Simulation summary

DFT-HSE06 gives Zr_Al–V_Al in wurtzite AlN (charge 0, spin 1, about Cs symmetry, nucleus: Al with 4 N at 1.87 to 1.89 Å, 1.89 Å from the atom with the most spin, mean of 2 alike) (remark: the isotropic part lacks core polarization) a principal ²⁷Al hyperfine coupling of smallest magnitude of -11.6 MHz, a principal ²⁷Al hyperfine coupling of second-largest magnitude of -13.3 MHz and a principal ²⁷Al hyperfine coupling of largest magnitude of -13.7 MHz.
DFT-HSE06 predicts that N_O–Hᵢ in θ-Al₂O₃ (charge +1, spin 1/2, on the O site with 3 Al at a mean 1.79 Å, about C1 symmetry, nucleus: Al with 5 O at 1.87 to 2.03 Å and 1 N at 1.91 Å, 1.91 Å from the atom with the most spin) (remark: this charge is never the stable one; the isotropic part lacks core polarization) has a principal ²⁷Al hyperfine coupling of smallest magnitude of -26.8 MHz, a principal ²⁷Al hyperfine coupling of second-largest magnitude of -29.0 MHz and a principal ²⁷Al hyperfine coupling of largest magnitude of -29.5 MHz.